PBE run on Fe₁₂ScB₆ (space group R3̄m) finished: cell parameter a = 9.509 Å, c lattice constant = 7.336 Å